First-principles data

DFT-r2SCAN gives Si diffusion along the Σ17 (530)[001] symmetric tilt grain boundary in bcc W (remark: this method missed its lab check) a migration barrier of the pair of substitutional Si and a vacancy on W sites (along [3-50]) of 2.23 eV, a migration barrier of the Si interstitial or interstitialcy (along [001]) of 2.19 eV and a migration barrier of the Si interstitial or interstitialcy (along [3-50]) of 3.29 eV.